DFT results

Crystal, Symmetry, System, Theory, Result, experiment
magnesium tin oxide Mg₂Sn₃O₅, I-4m2, -, DFT (PBEsol), ρ 4.932 g/cm3; average nearest-neighbor distance 2.041 Å; lattice parameter along the a axis 3.248 Å; c 30.94 Å; average distance from the Sn site to its 4 nearest neighbors 2.481 Å, -
W₂SeTe₃, Pm, -, r2SCAN+D3(BJ), ρ 9.226 g/cm3; average nearest-neighbor distance 2.673 Å; lattice parameter along the a axis 6.191 Å; unit cell dimension b 3.443 Å; conventional unit cell angle β 93.21 degrees; average distance from the W site to its 8 nearest neighbors 2.746 Å, -
SrAsFeCrO₆, R3, -, DFT (PBE), ρ 4.809 g/cm3; average nearest-neighbor distance 1.900 Å; lattice parameter along the a axis 5.551 Å; c 14.22 Å; average distance from the Cr site to its 3 nearest neighbors 1.743 Å, -
lanthanum aluminum oxide La₅AlO₉, R3, -, DFT (PBE), ρ 5.957 g/cm3; average nearest-neighbor distance 2.175 Å; lattice parameter along the a axis 6.566 Å; c 19.39 Å; average distance from the Al site to its 4 nearest neighbors 1.809 Å, -
strontium palladium zinc oxide Sr₂PdZnO₄, P4/mmm, -, DFT (PBEsol), ρ 5.005 g/cm3; average nearest-neighbor distance 2.046 Å; lattice parameter along the a axis 3.886 Å; c 9.029 Å; average distance from the Zn site to its 2 nearest neighbors 1.765 Å, -
Al₄NSb₃, Cmmm, -, r2SCAN meta-GGA, ρ 4.969 g/cm3; average nearest-neighbor distance 2.580 Å; lattice parameter along the a axis 7.433 Å; unit cell dimension b 14.97 Å; c 2.927 Å; average distance from the N site to its 8 nearest neighbors 2.373 Å, -
CLLC (Cs₂LiLaCl₆), P4/mmm, "P4/mmm-ordered, unlike-pair fraction 33%", DFT (PBE), ρ 2.995 g/cm3; average nearest-neighbor distance 2.903 Å, "Cs2LiLaCl6 (elpasolite, Fm-3m): density 3.3 g/cm³ (single crystal, Ce-doped)"
GeSi7, P-43m, -2.25% biaxial strain in the (001) plane, DFT (PBEsol), ρ 2.828 g/cm3; average nearest-neighbor distance 2.338 Å; smallest first-neighbour distance of germanium 2.366 Å; maximum distance from Ge to its first-shell neighbors 2.366 Å; perpendicular strain ε_⊥ along the (001) normal 1.768 %, -
magnesium zinc oxide Mg₃ZnO₄, P4/mmm, -, DFT (PBE), ρ 4.306 g/cm3; average nearest-neighbor distance 2.125 Å; lattice parameter along the a axis 3.023 Å; c 8.539 Å; minimum pair distance r_min around Zn sites 2.137 Å, -
hafnium tantalum niobium carbide HfTaNbC₃, P-3m1, "P-3m1-ordered, unlike-pair fraction 0%", DFT (PBE), ρ 11.60 g/cm3; average nearest-neighbor distance 2.258 Å; lattice parameter along the a axis 3.207 Å; c 15.70 Å, -
MoWS₃Se, Pm, -, r2SCAN+D3(BJ), ρ 6.784 g/cm3; average nearest-neighbor distance 2.421 Å; lattice parameter along the a axis 5.545 Å; unit cell dimension b 3.202 Å; c 6.537 Å; conventional unit cell angle β 106.3 degrees, -
Ni2Sn, P63/mmc, -, r2SCAN meta-GGA, ρ 9.596 g/cm3; average nearest-neighbor distance 2.506 Å; lattice parameter along the a axis 4.248 Å; c 5.228 Å; average distance from the Sn site to its 11 nearest neighbors 2.660 Å, -